Calculated properties

When Ge$_{2}$MgPdSr (space group I-4m2) (+4.5% shear strain between [100] and [001]) is calculated with LDA, the N(E) within ~0.2 eV of E$_{F}$ is 0.340 states/eV per atom.
We ran GGA-PBEsol on PRhTi (space group F-43m) and found that its static dielectric constant is 24.9.